1. Ti2ZnSn(100) surface (I4/mmm, No. 139), 6.0 Å thick film: rev-vdW-DF2 D(E) averaged from about 0.2 eV below to about 0.2 eV above E_F 1.026 states/eV per atom
2. Zr2Ta2WC5 (C2/m), (100) surface, 9.2 Å film: r2SCAN D(E) averaged from about 0.2 eV below to about 0.2 eV above E_F 0.256 states/eV per atom
3. WCr (Pm-3m), (110) surface, 6.4 Å film: HSE12 D(E) averaged from about 0.2 eV below to about 0.2 eV above E_F 0.565 states/eV per atom
4. YPdAuIn(110) surface (F-43m, No. 216), 4.8 Å thick film: vdW-DF3-opt2 (remark: doubtful) D(E) averaged from about 0.2 eV below to about 0.2 eV above E_F 0.642 states/eV per atom